First-principles data

formula, space group, theory, c_v at 298 K [J/(g K)]
CdCsAsO4, No. 11, DFT (r2SCAN), 0.361
BaLu2S4, Pnma, DFT (r2SCAN), 0.265
Bi2Sr2O5, No. 62, DFT (r2SCAN), 0.285
Co3NiMgO8, No. 166, r2SCAN+U, 0.595
SrCa3Si2, Pmc21, DFT (r2SCAN), 0.535
lanthanum hypophosphite, No. 2, DFT (r2SCAN), 0.621
KZn2BO3Cl2, No. 155, DFT (r2SCAN), 0.578
PdLa2O4, No. 130, DFT (r2SCAN), 0.327
strontium orthotitanate, No. 14, DFT (r2SCAN), 0.489
Mg2Na2AsP, No. 99, DFT (r2SCAN), 0.690
AlInSe3, No. 36, r2SCAN+rVV10, 0.307
Al2V2O7, C2/c, r2SCAN+U, 0.707